First-principles data

According to r2SCAN+rVV10, a W atom (in Cl3W; bonded to 3 Cl, and to 3 W of the surface) of reacted WCl5 (split into Cl3W (on W) and 2 × Cl (on W)) on clean W(110) surface (surface concentration Γ = 0.88 nm⁻²) (remark: other products may be lower) has a shortest bond length W-Cl of 2.32 Å, a longest bond length W-Cl of 2.55 Å, a shortest bond length W-W (to the surface) of 2.52 Å, a longest bond length W-W (to the surface) of 2.81 Å and a height above the adsorbate-free surface's top heavy atom of 2.1 Å.